DFT results

Al(N(CH3)2)(C2H5) adsorbed on Al-terminated Al3Ti(110) by rev-vdW-DF2 -> shortest adsorbate-to-substrate Al–Ti bond distance 2.72 Å, d$_{min}$(Al_ads-Al_surf) 2.83 Å, shortest adsorbate-to-substrate N–Al bond distance 2.00 Å, intramolecular Al–C bond length of the adsorbed species 2.00 Å, carbon–carbon bond length in the adsorbate 1.54 Å, intramolecular Al–N bond length of the adsorbed species 2.00 Å
Al(C$_{2}$H$_{5}$) adsorbed on Al-terminated γ-TiAl(110) by rev-vdW-DF2 -> shortest adsorbate-to-substrate Al–Ti bond distance 2.58 Å, d$_{min}$(Al_ads-Al_surf) 2.82 Å, intramolecular Al–C bond length of the adsorbed species 1.98 Å, intramolecular C–H bond length of the adsorbed species 1.10 Å, carbon–carbon bond length in the adsorbate 1.54 Å